Computed values

Task: estimate the AFQMC on cohesion (against r²SCAN) result for ClNa$_3$O (space group No. 221).
Answer: change in cohesive energy on going from DFT to auxiliary-field QMC 0.05 eV per atom